Simulation summary

With r2SCAN with semicore states, we obtain for a Zn atom (bonded to 4 O at 1.84 to 2.12 Å) in underdense amorphous InGaZnO₄ of density 5.53 g/cm³ (defect-free, quenched sample 3) (remark: such values missed their lab check; a learned potential made the glass) an electric quadrupole interaction constant C_Q(⁶⁷Zn) of -30.9 MHz. Calculations on a Zn atom (bonded to 4 O; 2.64 Å from the defect) at interstitial H (charge +1; as a hydroxyl; nearest metals Ga at 2.2 Å, Zn at 2.4 Å, Zn at 2.5 Å, Zn at 2.6 Å and Ga at 2.7 Å) in amorphous oxide of Ga and Zn in the atomic ratio 1:1 with DFT-r2SCAN (remark: such values missed their lab check; a learned potential made the glass) yield an electric quadrupole interaction constant C_Q(⁶⁷Zn) of -31.6 MHz and a quadrupole asymmetry parameter η of 0.35. Calculations on a Zn atom (bonded to 4 O; 3.02 Å from the defect) at interstitial H (charge -1; as H on metal; nearest metals In at 1.8 Å, Zn at 1.8 Å, Ga at 2.8 Å, In at 2.9 Å and Zn at 3.0 Å) in a-In–Ga–Zn–O with cation ratio In:Ga:Zn = 4:2:3 with HSE06 on r2SCAN geometries (remark: such values missed their lab check; a learned potential made the glass; usually not the lowest form at this charge) yield an electric quadrupole interaction constant C_Q(⁶⁷Zn) of 33.3 MHz. With DFT-r2SCAN, we obtain for a Zn atom (bonded to 4 O; 3.99 Å from the defect) at interstitial H (charge +1; as a hydroxyl; nearest metals Ga at 2.5 Å, Zn at 2.5 Å, In at 3.0 Å, Ga at 3.4 Å and In at 3.4 Å) in amorphous In-Ga-Zn oxide (In:Ga:Zn = 1:4:1) (remark: such values missed their lab check; a learned potential made the glass; the sign means little, as η is near 1) an electric quadrupole interaction constant C_Q(⁶⁷Zn) of 32.9 MHz and a quadrupole asymmetry parameter η of 0.98.